{"formula": "monoclinic zinc zirconium oxide (Zn2ZrO4)", "sg": "Cc, monoclinic", "xc": "DFT-r2SCAN", "formation enthalpy [eV atom⁻¹]": -2.49}
{"formula": "rhombohedral InSnBSe5", "sg": "R3m, rhombohedral", "xc": "r2SCAN+rVV10", "formation enthalpy [eV atom⁻¹]": -0.28}
{"formula": "monoclinic Co3Ni3Cu intermetallic", "sg": "P2/m, monoclinic", "xc": "DFT-r2SCAN", "formation enthalpy [eV atom⁻¹]": -0.01}
{"formula": "ScAgC", "sg": "P4/mmm", "xc": "DFT-r2SCAN", "formation enthalpy [eV atom⁻¹]": -0.15}
{"formula": "tetragonal cerium thorium oxide (CeThO4)", "sg": "P4/mmm, tetragonal", "xc": "DFT-r2SCAN", "formation enthalpy [eV atom⁻¹]": -3.95}
{"formula": "Zn2InAlS5", "sg": "P31m", "xc": "optB86b-vdW", "formation enthalpy [eV atom⁻¹]": -0.82}
{"formula": "monoclinic CrTi3Se6S2", "sg": "Cm, monoclinic", "xc": "r2SCAN+rVV10", "formation enthalpy [eV atom⁻¹]": -1.19}
{"formula": "monoclinic gallium titanium oxide (Ga2TiO4)", "sg": "P2/m, monoclinic", "xc": "DFT-r2SCAN", "formation enthalpy [eV atom⁻¹]": -2.41}
{"formula": "rhombohedral antimony(III,V) oxide", "sg": "R3m, rhombohedral", "xc": "DFT-r2SCAN", "formation enthalpy [eV atom⁻¹]": -1.35, "observed": "Sb2O4 (phase not stated): formation enthalpy = -209 kcal/mol, or -1.51 eV/atom"}
{"formula": "BaGa3SbO5", "sg": "Imma", "xc": "DFT-r2SCAN", "formation enthalpy [eV atom⁻¹]": -1.81}
{"formula": "monoclinic iron aluminum silicide (Fe2Al7Si2)", "sg": "P2_1/c, monoclinic", "xc": "DFT-r2SCAN", "formation enthalpy [eV atom⁻¹]": -0.14}
{"formula": "monoclinic PdAgGa2 intermetallic", "sg": "P2_1, monoclinic", "xc": "DFT-r2SCAN", "formation enthalpy [eV atom⁻¹]": -0.28}
{"formula": "tetragonal copper zirconium oxide (CuZr2O5)", "sg": "I4/m, tetragonal", "xc": "DFT-r2SCAN", "formation enthalpy [eV atom⁻¹]": -2.84}
{"formula": "orthorhombic magnesium lead silicide (Mg6Pb2Si)", "sg": "Immm, orthorhombic", "xc": "DFT-r2SCAN", "formation enthalpy [eV atom⁻¹]": -0.17}
{"formula": "monoclinic MgGa2GeO6", "sg": "C2/c, monoclinic", "xc": "DFT-r2SCAN", "formation enthalpy [eV atom⁻¹]": -2.21}
{"formula": "CaVC", "sg": "P-1", "xc": "DFT-r2SCAN", "formation enthalpy [eV atom⁻¹]": -0.34}